HSEsol gives MgZn3S4 in P-43m a formation energy per atom of -1.11 eV/atom. r2SCAN+rVV10 predicts that NaSrP$_{3}$O$_{9}$ in P-1, #2 has a D$_{calc}$ of 3.20 g/cc, a signed distance to the hull of all other phases (positive above) of -2 meV atom⁻¹ and a cohesive energy of 5.48 eV/atom.